Computed values

Li on Mg's site in Mg2RhTaO6 (R3) was studied in the study of a defect (r2SCAN, against HSE06's band edges, with one trapped carrier's self-interaction removed), where its E_form (mid-gap Fermi level, growth conditions favoring the defect) equals -0.31 eV, its acceptor-related emission peak energy equals 2.26 eV and its defect capture barrier E_b (classical) equals 1.47 eV.
P at the S position in monoclinic SnGeS3 (P21/c, No. 14) was studied in the study of a defect (r2SCAN+rVV10, against HSE06's band edges, with one trapped carrier's self-interaction removed), where its E_form (mid-gap Fermi level, growth conditions favoring the defect) equals 0.34 eV.
Within the study of a defect (r2SCAN, against HSE06's band edges), a H interstitial defect in cubic LiRhO2 (Fd-3m, No. 227) is found to have an E_form (mid-gap Fermi level, growth conditions favoring the defect) of 1.66 eV and an E_f(H_i⁺, E_F = E_VBM) of -0.18 eV.
P at the S position in orthorhombic YCuS2 (Pnma, No. 62) was studied in the study of a defect (r2SCAN+rVV10, against HSE06's band edges), where its E_form (mid-gap Fermi level, growth conditions favoring the defect) equals 1.11 eV.
Within the study of a defect (r2SCAN, against HSE06's band edges), a H interstitial defect in rhombohedral CaMgS2 (R-3m, No. 166) is found to have an E_form (mid-gap Fermi level, growth conditions favoring the defect) of 2.06 eV.
A H interstitial defect in orthorhombic Cu2InNbSe4 (Ama2, No. 40) was studied in the study of a defect (r2SCAN, against HSE06's band edges), where its E_form (mid-gap Fermi level, growth conditions favoring the defect) equals 1.43 eV.
Interstitial H in Ca2AsI (R-3m) was studied in the study of a defect (r2SCAN+rVV10, against HSE06's band edges), where its E_form (mid-gap Fermi level, growth conditions favoring the defect) equals 1.40 eV and its E_f(H_i⁺, E_F = E_VBM) equals 0.31 eV.
Within the study of a defect (r2SCAN+rVV10, against HSE06's band edges, with one trapped carrier's self-interaction removed), Pb at the Bi position in monoclinic BiThI7 (C2/m, No. 12) is found to have an E_form (mid-gap Fermi level, growth conditions favoring the defect) of 0.32 eV, an emission peak energy of 1.32 eV and a defect capture barrier E_b (classical) of 0.48 eV.